First-principles data

## ordered Hf0.5Ti0.5SiO4 (I-4m2), neutral Si vacancy (site 1 of 2), relative to the pure elements, supercell of 36 atoms
RPBE results
remark: doubtful: it includes the strain energy of another functional's geometry
formation energy: 13.88 eV

## Ti5Nb (P6/mmm), neutral Ti antisite on the Nb site, Ti-rich environment, 36 atoms per supercell
DFT-PBE results
formation energy: 0.03 eV

## Mg3FeF8 (Cmmm), neutral F vacancy (site 1 of 3), relative to the pure elements, supercell of 24 atoms
DFT-PBE results
remark: doubtful: it includes the strain energy of another functional's geometry
formation energy: 5.83 eV

## ZrTiN2 (R-3m), neutral Ti-on-Zr antisite, 28-atom cell, from the pure elements
PET-OMat-S (machine-learned potential) results
formation energy: 0.08 eV

## CsCl-type AuZn, neutral Zn antisite on the Au site, Zn-rich environment, 32 atoms per supercell
PET-OMAD-S (machine-learned potential) results
formation energy: -0.06 eV

## SiO2 (I4/mcm), neutral Si interstitial, 24-atom cell, Si-rich
rev-vdW-DF2 results
formation energy: 3.81 eV

## ordered LiTa0.5Nb0.5O3 (Amm2), neutral O vacancy (next to 1 Nb), relative to the pure elements, supercell of 30 atoms
DFT-PBE results
formation energy: 5.32 eV

## Ge5Si (Imm2), neutral Si interstitial, under -0.75% of biaxial strain in the (001) plane, 54-atom cell, Ge-rich
DFT-r2SCAN results
remark: doubtful: it includes the strain energy of another functional's geometry
formation energy: 4.48 eV

## PbHgSTe (R3m), neutral S vacancy, relative to the pure elements, supercell of 32 atoms
DFT (LDA) results
formation energy: 1.20 eV

## ZrTaIr2Si2 (Pmn21), neutral Ir vacancy (site 2 of 2), 24-atom cell, from the pure elements
SevenNet-l3i5 (machine-learned potential) results
formation energy: 2.21 eV

## MnNiTi2O6 (R3), neutral Ni antisite on the Mn site, relative to the pure elements, supercell of 40 atoms
DFT-PBE results
formation energy: 1.75 eV

## SrTiSi2 (Pmc2_1), neutral Sr vacancy, relative to the pure elements, supercell of 32 atoms
PET-OMat-S (machine-learned potential) results
formation energy: 2.05 eV

## Hf3ZrO8 (Pmm2), neutral Hf vacancy (site 2 of 2), 24-atom cell, from the pure elements
MACE-MPA-0 (machine-learned potential) results
formation energy: 16.18 eV

## Pt3Ni5Si8 (Cm), neutral Ni vacancy (site 4 of 4), relative to the pure elements, supercell of 32 atoms
DFT-r2SCAN results
remark: doubtful: it includes the strain energy of another functional's geometry
formation energy: 1.62 eV

## Zr3Si3N8 (R3), neutral Zr vacancy, relative to the pure elements, supercell of 28 atoms
PET-OMat-S (machine-learned potential) results
formation energy: 10.57 eV

## ordered Ba0.5Sr0.5TaO3 (P4/mmm), neutral O vacancy (site 2 of 3), relative to the pure elements, supercell of 30 atoms
DFT-r2SCAN results
formation energy: 6.71 eV